First-principles data

Crystal; Space group; System; Functional; Remark; Result
Ag2Ga2SeSTe2; P3m1; 2 + 2 superlattice; PBEsol; -; V/N 21 Å3/atom
TiWSe₄; No. 187; -; r²SCAN+D3(BJ); -; formation enthalpy -0.9 eV/atom
Ta2Nb2C2TeS; Pmm2; 1 + 1 superlattice; PBEsol; doubtful: it includes the strain energy of another functional's geometry; formation enthalpy -0.4 eV/atom
TaMoW₆; No. 166; superlattice with 1/1 periodicity; r2SCAN; -; "theoretical density 17.82 g/cc; average nearest-neighbor distance ⟨dNN⟩ 2.749 angstrom; lattice parameter along the a axis 9.002 angstrom; unit-cell parameter c 5.498 angstrom; average distance d_avg from Ta to the 8 nearest atoms 2.754 angstrom; average distance d_avg from Mo to the 8 nearest atoms 2.754 angstrom"